Formula, Symmetry, System, Theory, Remark, Result, experiment
ordered Hf1.5Zr0.5NbN3, "P3m1, No. 156", -1% (0001) biaxial strain, DFT-LDA, -, DOS near EF (about ±0.4 eV) 0.334 states/eV per atom, -
CoFe, "R-3m, No. 166", -, r2SCAN meta-GGA, -, DOS near EF (about ±0.4 eV) 0.719 states/eV per atom; spin polarisation in the vicinity of the Fermi level -68.42 %; largest atomic spin magnetic moment 2.800 μB, "CoFe (ordered CsCl type, Pm-3m): ordered moment 3.05 μB (for Fe, approximate)"
Sr3CuFe2O6, "P4/mmm, No. 123", -, GGA-PBEsol, -, DOS near EF (about ±0.4 eV) 0.428 states/eV per atom; spin polarisation in the vicinity of the Fermi level -58.44 %; largest atomic spin magnetic moment 2.487 μB, -
ordered Hf0.5Zr0.5NbO4, "Pm, No. 6", -, GGA-PBE, doubtful, DOS near EF (about ±0.4 eV) 0.447 states/eV per atom, -